Calculated properties

monoclinic HfO2, substitutional tin impurity at the hafnium site adjacent to a substitutional silicon impurity at the hafnium site, charge +1, spin 1/2, about C1 symmetry, nucleus: Si with 4 O at 1.64 to 1.67 Å, part of the defect, 2.84 Å from the atom with the most spin by r2SCAN on HSE06 geometries (remark: the isotropic part lacks core polarization) => ²⁹Si isotropic hf coupling (Axx + Ayy + Azz)/3 17.3 MHz, ²⁹Si anisotropic hyperfine parameter b (with A∥ = a + 2b) -0.56 MHz
amorphous phase of In-Ga-Zn-O with 3:2:1 cation stoichiometry, In atom (neighbours O at 2.10, 2.10, 2.15, 2.17 and 2.43 Å; H at 1.87 Å; nearest metal In at 3.12 Å; 1.87 Å from the defect) at an O vacancy holding one H (charge -1; as H on metal; the missing O was bonded to 3 In; nearest metals In at 1.9 Å, In at 2.0 Å, In at 2.4 Å, In at 3.0 Å and Ga at 3.5 Å) by r2SCAN meta-GGA (remark: such values missed their lab check, which had only other elements; a learned potential made the glass; metals trap two of the electrons, and in HSE06 such forms are almost never as stable as charge +1) => ¹¹⁵In quadrupolar coupling constant C_Q -149 MHz, quadrupole asymmetry parameter η 0.75
MgO (Fm-3m), substitutional scandium impurity at the magnesium site adjacent to a substitutional gallium impurity at the magnesium site, +1 charge state, S = 1/2, near-C2v symmetry by r2SCAN on HSE06 geometries (remark: this charge is never the stable one) => spin population summed over all Ga atoms 0.41 electrons, spin population summed over all Mg atoms 0.08 electrons, spin population summed over all O atoms 0.52 electrons, spin population summed over all Sc atoms 0.00 electrons
pristine Rh(111) slab, band of the in-plane vibration of H bonded to three Rh (the lower in wavenumber of 2 such; one mode per cell) at the reacting site before the step SiH3* → SiH2* + H* (earlier: SiH4 dissociates at its bond to H), 1.0 nm² supercell by r2SCAN+rVV10 (remark: not checked against measurements; two H had left the Si atom beforehand, which the equation doesn't show) => surface-normal component of the infrared intensity per cell 0.0 km/mol
β-Si3N4 (P6_3/m), substitutional phosphorus impurity at the silicon site adjacent to a substitutional hafnium impurity at the silicon site, charge 0, spin 1/2, about C1 symmetry, nucleus: Hf with 5 N at 1.99 to 2.71 Å, part of the defect and with the most spin by DD-PBE0 on HSE06 geometries (remark: hardly checked against measurements for such a metal; this charge is never the stable one; the orbital term is left out, and may be large; the isotropic part lacks core polarization) => A_iso(¹⁷⁷Hf) 54.0 MHz, ¹⁷⁷Hf anisotropic hyperfine parameter b (A∥ = a + 2b) 16.6 MHz
the gas-phase silylation Pt(MeCp)(CH3)3 + SiHCl3 → Pt(SiCl3)(MeCp)(CH3)2 + CH4 by PW6B95-D3(BJ)//ωB97X-D3(BJ) (remark: not checked against measurements) => 298 K reaction enthalpy -159.0 kJ mol⁻¹
chlorine transfer to the surface (MoCl5* → MoCl4* + Cl*) on Si-terminated Mo3Si(110) with an initial Si adatom density of 8.9 nm⁻², 1.35 nm² surface supercell by rev-vdW-DF2 (remark: further bonds break past the saddle) => breaking Mo-Cl bond distance at the TS 3.33 Å, absolute value of the transition-state imaginary frequency, frozen slab 59 cm^-1, q_Bader(ads) at the TS -1.98 e, ZPE correction to Ea,fwd -0.01 eV
reaction Ni(CH2CHCH2)(Cp)* → Ni(Cp)* + CH2CHCH2* on Al/Ni-terminated NiAl(110) precovered with 5.3 CH3 per nm², 0.94 nm² surface supercell by optB88-vdW//rev-vdW-DF2 (remark: the same calculation in rev-vdW-DF2 missed its lab check on clean surfaces' barriers; DFT didn't follow the whole path; the clean surface's value is doubtful; it binds differently on the clean surface) => ΔΔE_TS (covered − clean, each vs. gas phase) -0.36 eV
gaseous Ir(OMe)2, name: dimethoxoiridium by binary-encounter-Bethe (BEB) theory on G0W0 levels//ωB97X-D3(BJ) (remark: not checked against measurements; a ground state's spin is unsure) => total EI cross section (70 eV) 17.2 Å², total EI cross section (100 eV) 16.8 Å², total EI cross section (200 eV) 13.6 Å², total EI cross section (500 eV) 8.16 Å², total EI cross section (1000 eV) 4.99 Å²
Sn_Si in C54-TiSi2(131) (Si/Ti termination, site depth 4.6 Å), a < b < c setting by rev-vdW-DF2 (remark: this method missed its lab check on pure metals) => substitution energy referenced to solid α-Sn and solid Si 1.29 eV
the aqueous equilibrium [Cu(C10H13N2O8)(H2O)]²⁻ ⇌ [Cu(C10H12N2O8)(H2O)]³⁻ + H⁺, ligand, in any protonation state: ethylenediaminetetraacetate by r2SCAN-D4/SMD//B3LYP-D4 with no outer waters and a literature proton hydration energy (remark: the same calculation in ωB97M-V/SMD missed its lab check; the method's mean absolute error on like measurements is 4.0 log units) => pK_a at 25 °C 12.2
iridium (100) surface, bare before adsorption, with 20.4 × 10¹⁴ O atoms/cm² adsorbed, removal of one surface atom as IrO2(g), surface unit cell of 1.18 nm² by r2SCAN+rVV10 (remark: not checked against measurements; a rebuilt layer, which a real surface needn't reach; an upper bound; its electronic state is in doubt; r2SCAN+rVV10's magnetism here may be an artefact; this coverage is unstable against its neighbours, or a lower structure was missed) => energy cost of removal at the easiest site found, with any ligands abstracted from the surface 5.74 eV
a C vacancy with added H near the interface of nitrided SiO2 on the polar faces of 4H-SiC, 3.8 Å into the 4H-SiC from interface 1, the Si face, (0001), of 4H-SiC against nitrided SiO2 by r2SCAN meta-GGA (remark: one site in one model; this method missed its lab check) => Si-H bond length, charge state +1 1.451 Å, harmonic Si–H stretching wavenumber in charge state +1 2335 cm^-1, anharmonic Si-H stretch wavenumber, charge state +1 2242 cm^-1, harmonic Si–deuterium stretch wavenumber, q = +1 1680 cm^-1, anharmonic stretch wavenumber of the Si-D bond, charge +1 1632 cm^-1
Cl2 oxidation of the Si-Si bond in SiH3-SiH3, a cluster model of silicon, in water, concerted oxidation with 3 additional explicit waters, etchant concentration 1 mol L⁻¹ by LC-ωPBE-D3(BJ)/SMD//B3LYP-D4 (remark: this method missed its lab check) => Gibbs energy change ΔG for forming the prereaction complex from the separated reactants at 25 °C 27.1 kJ mol⁻¹, Gibbs energy of the transition state relative to the separated reactants (Si-O forms, Si-Cl forms, Si-Si breaks, Cl-Cl breaks and 2 H transfers, 25 °C) 109.9 kJ/mol, free energy of the product complex with respect to the isolated reactants at 25 °C -362.0 kJ mol⁻¹
one Sb adatom on the H-saturated 4H-SiC(0001) surface, a single H on each topmost Si atom by GGA-PBEsol (remark: the same calculation in r2SCAN+rVV10 missed its lab check on barriers; it may desorb before it hops; it has partly or wholly broken a bond of the surface) => minimum activation energy for surface diffusion by hopping 1.877 eV
amorphous Ga-Zn-O with Ga:Zn = 1:2, Ga atom (bonded to 4 O; 3.51 Å from the defect) at interstitial H (charge -1; as a hydroxyl; nearest metals Ga at 2.5 Å, Zn at 2.6 Å, Ga at 2.7 Å, Zn at 2.7 Å and Zn at 2.7 Å) by r2SCAN meta-GGA (remark: not checked against measurements; a learned potential made the glass; metals trap two of the electrons, and in HSE06 such forms are almost never as stable as charge +1; without the cell's charged background, about 0.2 eV higher per unit of positive charge; with the core hole its sign may differ) => Ga 1s XPS binding energy shift (initial-state approximation) referenced to the mean of all Ga sites in the defect-free film -0.46 eV, initial-state gallium 1s core-electron binding energy minus that of the same atom without the defect 0.02 eV
a single Pd adatom at an A step (with a square microfacet) of Ni(111) by transition-state theory on RPBE (remark: the same calculation in r2SCAN+rVV10 missed its lab check on barriers; only a scale, as the barrier is under 3 kT) => k_terrace per path for hopping (T = 25 °C) 9.9e+10 s⁻¹, k_terrace per path for hopping (T = 100 °C) 1.7e+11 s⁻¹, k_terrace per path for hopping (T = 250 °C) 3.2e+11 s⁻¹, k_terrace per path for hopping (T = 400 °C) 4.5e+11 s⁻¹
reactant complex of the gas-phase abstraction Rh(EtCp)(CO)2 + OH → Rh(cyclo[C(CH2CH2)CHCHCHCH])(CO)2 + H2O, total electron spin 1/2 by PBE0-D3(BJ)//ωB97X-D3(BJ) (remark: not checked against measurements) => enthalpy relative to the separated reactants at 298 K -65.3 kJ mol⁻¹
clean AlN(10-10) surface, C atom (bonded to O and W, and to N of the surface; C-O 1.33 Å, C-W 2.22 Å, C-surface N 1.35 Å) of intact adsorbed W(CO)6, areal coverage of 1.08 per square nanometer by r2SCAN on r2SCAN+rVV10 geometries (remark: at best metastable, as a reacted form is lower; a bond of the surface opens; less sure, as electrons probably drifted into a level that the hole pulls down) => Bader charge of C with the core hole (hole charge included) 0.04 e, Bader electron gain ΔN of the adsorbate in response to core ionization (overestimates the transferred charge) 0.93
short-circuited TiN(111)/wz-Al0.67Sc0.33N(0001)/TiN(111) heterostructure with each electrode terminated by its Ti plane, 8 cation planes thick, ordered alloy with zigzag chains of the rarer cation, rock-salt TiN strained to fit the film, abrupt single-domain model, with Nb in place of the metal of the electrode's first plane at its top interface, polarized away from the top interface, at the interface that the polarization points toward by r2SCAN+rVV10 (remark: not checked against measurements; the electrode is strained by up to 5.6%) => areal number density of film Sc to electrode Ti contacts 25.3 per nm², shortest distance from a film scandium atom to an electrode titanium atom 2.78 Å, average contact length d_avg from scandium in the film to titanium in the electrode 3.67 Å, areal number density of film Al to electrode Ti contacts 21.7 per nm², shortest distance from a film aluminum atom to an electrode titanium atom 2.99 Å, average contact length d_avg from aluminum in the film to titanium in the electrode 3.01 Å
amorphous In-Zn-O with In:Zn = 1:1, O atom (bonded to 3 In and 1 Zn; 3.79 Å from the defect) at interstitial H (charge +1; as a hydroxyl; nearest metals In at 2.6 Å, In at 2.7 Å, In at 2.8 Å, Zn at 3.0 Å and In at 3.1 Å) by r2SCAN meta-GGA (remark: not checked against measurements; a learned potential made the glass; without the cell's charged background, about 0.2 eV higher per unit of positive charge; with the core hole its sign may differ) => O 1s XPS binding energy shift (initial-state approximation) referenced to the mean of all O sites in the defect-free film 0.52 eV, initial-state oxygen 1s core-electron binding energy minus that of the same atom without the defect 0.21 eV
the aqueous cleavage of the Sc-N bond of Sc(OH)2(H2O)-NHSc(OH)2(H2O) (a cluster model of ScN) by HF2⁻, 3 further explicit waters, etchant at 1 mol/L, a path on which the metal first binds the new group by ωB97M-V/SMD//B3LYP-D4 (remark: this method missed its lab check; the change with temperature is unreliable; the metal has fewer neighbors than in many solids, so may react far more easily than its film; the metal may hold too few waters; ωB97M-V's barriers on metals are below measured ones; forms with a further bridge, which can be much lower, were left out) => log10(k_Eyring/s⁻¹) per bond at 80 °C with 1 mol/L etchant 5.8
NbB2 (P6/mmm), O_i migration, highest saddle point for diffusion in the (001) plane, O coordinated by 1 B by r2SCAN meta-GGA (remark: the real crystal is probably full of vacancies, unlike this ideal one) => Bader charge on O -1.53 e, O Bader volume 8.1 Å3
wurtzite GaN (P6_3mc), substitutional phosphorus impurity at the nitrogen site adjacent to a substitutional lithium impurity at the gallium site, charge -1, spin 1/2, about C3v symmetry, nucleus: Ga with 4 N at 1.89 to 1.97 Å, 3.62 Å from the atom with the most spin, mean of 6 alike by PBEsol on HSE06 geometries (remark: the isotropic part lacks core polarization) => gallium-69 contact hyperfine constant -14.6 MHz, axial hyperfine coupling constant b of ⁶⁹Ga (with A∥ = a + 2b) 0.33 MHz
amorphous phase of In-Ga-Zn-O with 2:1:2 cation stoichiometry, O atom (bonded to 2 In, 1 Ga and 1 Zn; 3.22 Å from the defect) at an O vacancy holding two H (charge 0; as two H on metals; the missing O was bonded to 3 In and 1 Zn; nearest metals In at 2.0 Å, Zn at 2.1 Å, In at 2.2 Å, In at 2.3 Å and Zn at 3.6 Å) by HSE06 on r2SCAN geometries (remark: such values missed their lab check; a learned potential made the glass) => C_Q(¹⁷O) 3.79 MHz
gaseous ZrF2(NMe2)2, name: bis(dimethylamido)difluorozirconium by G0W0@ωB97X-D3(BJ)//ωB97X-D3(BJ) (remark: not checked against measurements) => BE of occupied level 7 (levels counted from the highest, degeneracies grouped) 13.8 eV, BE of occupied level 8 (levels counted from the highest, degeneracies grouped) 14.0 eV, BE of occupied level 9 (levels counted from the highest, degeneracies grouped) 14.1 eV, BE of occupied level 10 (levels counted from the highest, degeneracies grouped) 14.2 eV, BE of occupied level 11 (levels counted from the highest, degeneracies grouped) 14.6 eV, BE of occupied level 12 (levels counted from the highest, degeneracies grouped) 15.4 eV
N vacancy near the Si3N4-on-Si(001) interface after F addition to the defect, z = 2.1 Å into amorphous Si3N4, with z = 0 at interface 1 by HISS (remark: one site in one model; shallow levels aren't counted; includes a wider rearrangement of the stack; the defect moves or rebonds away from this site) => charge state stable for all Fermi levels in the Si band gap 0.00 e
amorphous In-Ga-Zn oxide (In:Ga:Zn = 1:1:2), Zn atom (bonded to 4 O; 3.84 Å from the defect) at an O vacancy holding two H (charge 0; as two H on metals; the missing O was bonded to 1 In, 1 Ga and 2 Zn; nearest metals In at 2.1 Å, Zn at 2.1 Å, Zn at 2.1 Å, Ga at 2.5 Å and Zn at 3.4 Å) by r2SCAN meta-GGA (remark: such values missed their lab check; a learned potential made the glass) => ⁶⁷Zn NQCC (C_Q) 21.2 MHz, quadrupole asymmetry parameter η 0.61
Al3InP4 (P-43m), substitutional manganese impurity at the indium site, chemically ordered alloy by r2SCAN meta-GGA => manganese Bader net charge at a total defect charge of +1 0.99 e, manganese Bader net charge at a total defect charge of 0 1.02 e, manganese Bader net charge at a total defect charge of -1 1.01 e
aqueous conversion of [Bi(C4H3O6)(H2O)3] (octahedral, singlet, ligand bound by 1 alcohol O and 2 carboxyl O, protonated at alcohol O) to [Bi(C4H3O6)(H2O)5] (dodecahedral, singlet, ligand bound by 1 alcohol O and 2 carboxyl O, protonated at alcohol O), balanced by liquid water; ligand, in any protonation state: L-tartrate by ωB97M-V/SMD//B3LYP-D4 with 12 explicit outer waters and a learned potential's vibrations (remark: not checked against measurements; unsure by about 10 kJ/mol) => standard-state Gibbs free energy change (25 °C) 8.0 kJ mol⁻¹
cubic GaAs, substitutional gold impurity at the gallium site, net spin moment: 1 μB for charge -1, 0 μB for charge -2 by HISS (remark: such values missed their lab check) => emission FWHM at 0 K for electron capture in charge state -1 0.11 eV, emission linewidth at 0 K for hole capture by the -2 charge state 0.11 eV
α-cristobalite SiO2(101) with 4.9 single silanols per nm², band of the bend of OH bonded to Si (mixed with the Si-O stretch of OH bonded to Si; motion of the slab's own bonds; one mode per cell) at the reacting site before the step O-H* + GaMe3 → O-GaMe2* + CH4, 1.6 nm² cell by GGA-PBEsol (remark: not checked against measurements; rough, from few k-points) => in-plane IR intensity per cell (x + y) 110 km/mol